First-principles data

When Mg4CuIn (C2/c) is calculated with HSE06 hybrid DFT, the density of states within about 0.4 eV of the Fermi level is 0.318 states/eV per atom.

We ran MS-B86bl on Tb2Ni2Sn (P4/mbm) and found that its magnetic moment is 2.45 μB per atom.

When a neutral yttrium-site vacancy (site 2 of 2) in Y8Si5As (I-4) (28 atoms per supercell) is calculated with GAM, the density of states within about 0.4 eV of the Fermi level is 0.499 states/eV per atom.

We ran r2SCAN meta-GGA on a neutral Ga vacancy in FeCo2Ga (P4/mmm) (32-atom cell) and found that its density of states within about 0.4 eV of the Fermi level is 0.518 states/eV per atom, its spin polarisation near the Fermi level is -38.45 %, its net spin moment of the cell is 46.76 μB and its largest spin moment on one atom is 3.055 μB.

We ran MACE-MPA-0 (machine-learned potential) on wurtz-stannite Ag2HgGeS4 and found that its shear modulus (Hill average) is 14.19 GPa, its Young's modulus (Hill average) is 38.92 GPa, its highest zone-centre vibration of the computed cell is 338.1 cm⁻¹, its Poisson's ratio (Hill average) is 0.371, its longitudinal speed of sound in a polycrystal is 3.597 km/s and its transverse speed of sound in a polycrystal is 1.629 km/s.

We ran optPBE-vdW on the (111) facet of L12 TaRh3 (Pm-3m) (6.7-Å-thick slab) (remark: doubtful: it includes the strain energy of another functional's geometry) and found that its surface energy is 2.54 J/m².

When the (11-20) surface of Sc6TaO12 (R-3) (9.2 Å film) is calculated with HSE06 hybrid DFT, the ionization energy is 6.31 eV.

We ran DFT (PBEsol) on a neutral rhodium-site vacancy in RhCo2Pt (P4/mmm) (pure-element reservoirs, 32-atom supercell) and found that its formation energy is 1.86 eV.

We ran r2SCAN+D3(BJ)-ATM on a neutral selenium-site vacancy (site 4 of 7) in Pt4SSe7 (P3m1) (pure-element reservoirs, 36-atom supercell) and found that its formation energy is 2.02 eV.

We ran PBEsol+SOC on a zinc dopant on a cobalt site in Ir2CoNi (I4/mmm) (20% Zn doping) and found that its density of states within about 0.4 eV of the Fermi level is 1.416 states/eV per atom, its largest spin moment on one atom is 0.525 μB and its largest orbital moment on one atom, in size is 0.044 μB.

When a strontium dopant on a potassium site in RbKHgTe (F-43m) (1/8 substitution) is calculated with BLYP+D3 (remark: doubtful), the net spin moment of the cell is 0.000 μB and the largest spin moment on one atom is 0.000 μB.

When a neutral fluorine-site vacancy in Rb2SiH5F (I4mm) (pure-element reservoirs, 36-atom supercell) is calculated with SevenNet-l3i5 (machine-learned potential), the formation energy is 4.95 eV.